Task: estimate the r²SCAN result for a single S atom inserted into amorphous WN (in one cell, at the highest saddle of the easiest endless path, with nearby atoms N 2.17, W 2.25, W 2.26, W 2.58, W 2.64, W 2.84 Å away) (remark: a learned potential made the glass).
Answer: lowest (imaginary) vibrational frequency of S in the frozen host, of three modes 177 cm-1, intermediate of the three vibrational eigenfrequencies of the S atom in a static host 221 cm-1 and highest of the three local vibrational mode (LVM) frequencies of S in the frozen host 523 cm-1

Task: estimate the HSE06 on r²SCAN geometries result for an O atom (bonded to 3 Ga; 3.47 Å from the defect) at interstitial H (charge +1; as a hydroxyl; nearest metals Ga at 2.4 Å, Ga at 2.5 Å, In at 2.7 Å, Ga at 2.9 Å and Ga at 3.0 Å) in amorphous phase of In-Ga-Zn-O with 2:3:1 cation stoichiometry (remark: such values missed their lab check; a learned potential made the glass).
Answer: C_Q(¹⁷O) 4.12 MHz

Q: What does r²SCAN give for the Ag3Sn (001) surface (Pmmn) (D0a, b < c < a, 15.6 Å slab, 1×1 relaxation cell, d = 1.75 Å at the cut, Ag and Sn both outermost on each face, value for the Ag atom 0.89 Å below the top atom)?
A: The atomic displacement along the outward surface normal from the bulk-truncated position is 0.06 angstrom, the in-plane shift Δr_∥ from the bulk lattice site is 0.03 angstrom, the net Bader charge is -0.10 e and the minimum Ag-Ag distance is 2.941 angstrom.

Task: estimate the RPBE//rev-vdW-DF2 result for Al(N(CH3)2)2(acac) adsorbed on Al/Cu-terminated η2-CuAl(001) (axes b < c < a) (acac: acetylacetonate) (remark: the same calculation in rev-vdW-DF2 missed its lab check).
Answer: ΔE_ads (negative for stable adsorption) -0.71 eV and formation energy referenced to solid Al and gas-phase CH4, H2O, NH3 and H2 8.15 eV

Task: estimate the LDA result for wurtzite GaN with Sr on 8.33% of the cation sites and Zr on 8.33% of the cation sites (stress-free, one quasi-random Ga40Sr4Zr4N48 cell, single domain) (remark: the same calculation in r2SCAN+rVV10 missed its lab check).
Answer: d33 5.1 pm/V, d31 -2.5 pm/V, d15 -4.8 pm/V and d33,f with in-plane substrate clamping, along c 3.32 pm/V

Q: What does LC-ωPBE-D3(BJ)/SMD//B3LYP-D4 give for OH⁻ attack on a Si(OH)3-Ge(SiH3)3 cluster representing SiGe with Si–Ge bond rupture in aqueous medium (3 additional explicit H₂O, etchant at 1 mol L⁻¹, associative reaction path) (remark: this method missed its lab check; in ωB97M-V/SMD it lies below a neighboring minimum, so is no barrier from that side)?
A: The ΔG‡(TS2) with respect to the separated reactants for Si–Ge bond scission at 25 °C is 14.5 kJ mol⁻¹.

Task: estimate the r²SCAN+rVV10//rev-vdW-DF2 result for adsorbed SiH3 on the silicon-terminated (110) surface of Mo3Si already bearing 3.7 PF3 per square nanometer (in-plane cell area 1.35 nm²) (remark: the same calculation in rev-vdW-DF2 missed its lab check on clean surfaces).
Answer: formation energy relative to SiH4(g) and H2(g) -0.76 eV and adsorption energy penalty vs. the clean surface (positive = weaker binding) 0.56 eV

Task: estimate the r²SCAN on HSE06 geometries result for Si on La's site next to a vacancy of La in hexagonal La2O3 (P-3m1) (charge -1, spin 1/2, about C1 symmetry, nucleus: La with 7 O at 2.26 to 2.93 Å, 2.51 Å from the atom with the most spin) (remark: this charge is never the stable one).
Answer: Voronoi atomic spin population ρ -0.005 electrons

Q: What does rev-vdW-DF2 give for the band of the symmetric stretch of H bonded to Mo and Si (mixed with the antisymmetric stretch of H bonded to Mo and Si; one mode per cell) at the reacting site after the step SiH2Cl* → SiH2* + Cl* (earlier: SiH2Cl2 dissociates at its bond to Cl) on Mo(110) with no preadsorbed species (in-plane cell area of 1.1 nm²) (remark: such values missed their lab check in r2SCAN+rVV10; the product may have lower forms)?
A: The harmonic wavenumber is 1525 cm-1.

Q: What does rev-vdW-DF2 give for a single Sc dopant replacing a host atom 3.7 Å under the Rh(100) surface (remark: this method missed its lab check on pure metals)?
A: The substitution energy of Sc for Rh relative to bulk Sc and bulk Rh is -1.93 eV.

Q: What does binary-encounter-Bethe (BEB) theory on Hartree-Fock orbitals with an ωB97M-V threshold give for gaseous CoCp(CO)(SMe2) (name: carbonyl(cyclopentadienyl)(dimethyl sulfide)cobalt) (remark: not checked against measurements; its ionization threshold is unsure; a ground state's spin is unsure)?
A: The peak electron-impact TICS is 25.2 Å² and the electron energy at which the ionization cross section peaks is 83 eV.

Q: What does r²SCAN give for an O atom (bonded to 3 In and 1 Zn at 1.95 to 2.28 Å) in amorphous phase of In-Ga-Zn-O with 3:1:1 cation stoichiometry (defect-free quenched configuration #6) (remark: such values missed their lab check; a learned potential made the glass)?
A: The C_Q(¹⁷O) is 2.33 MHz and the η (EFG) is 0.22.

Task: estimate the G0W0@ωB97X-D3(BJ)//ωB97X-D3(BJ) result for gaseous BHF2 (name: difluoroborane).
Answer: ionization energy of occupied level 1, counted from the highest, degenerate levels grouped 14.5 eV, ionization energy of occupied level 2, counted from the highest, degenerate levels grouped 16.2 eV, ionization energy of occupied level 3, counted from the highest, degenerate levels grouped 17.8 eV, ionization energy of occupied level 4, counted from the highest, degenerate levels grouped 18.5 eV and ionization energy of occupied level 5, counted from the highest, degenerate levels grouped 19.1 eV

Task: estimate the RPBE//r²SCAN+rVV10 result for the reaction Hf(acac)4* + 4 H* (on O) → Hf vacancy holding 4 H + Hf(acac)4(g) at a top Hf atom (originally bonded to 6 O) on clean m-HfO2(-111) (surface area of 1.31 nm² per cell) (remark: not checked against measurements; a state may be metastable; crowded by its periodic images).
Answer: energy required for desorption of the etch product -1.13 eV

Q: What does PBE0-D3(BJ) on r²SCAN+rVV10 geometries give for the reaction Si-O + HCl → Si-Cl + H-O of one molecule with one Si-O bond in amorphous Si30B8O72 (borosilicate glass, 4 B : 15 Si) (averaged over 3 representative bonds) (remark: the same calculation in r2SCAN+rVV10 missed its lab check on reaction energies; the glass is a bond-switching model)?
A: The energy change on reaction, starting from the free gas and the gas-free glass (negative when favoured) is 0.94 eV.

Q: What does rev-vdW-DF2 give for the Al(CH3)3Cl + NiCl → Al(CH3)2Cl + Ni(CH3)Cl reaction with all species adsorbed on Al-terminated NiAl(100) (remark: this method missed its lab check; a bond is so stretched that an adsorbate may be little more than its pieces; the saddle has no imaginary mode on a rigid slab; close to its periodic image, so may depend on the cell's size)?
A: The activation energy relative to the separately adsorbed reactants is 0.65 eV.